compound & symmetry & case & theory & ordering energy by a learned potential, in cells that it relaxed and DFT didn't [meV per atom] \\
\hline
NbTc2Ge & Fm-3m & pair: Ge Nb & a learned potential, in random cells that it relaxed and DFT didn't & 32 \\
Li2Au3Sn & P-3m1 & pair: Li Sn & a learned potential, in random cells that it relaxed and DFT didn't & 37 \\